Computed values

We ran LAK on iron zinc germanide (Fe₂Zn₂Ge) in P3̄m1 and found that its mean density of states in a window of roughly ±0.2 eV centred on EF is 0.369 states/eV per atom, its spin polarization P close to the Fermi level is -29.37 % and its largest on-site spin moment is 2.656 μ_B.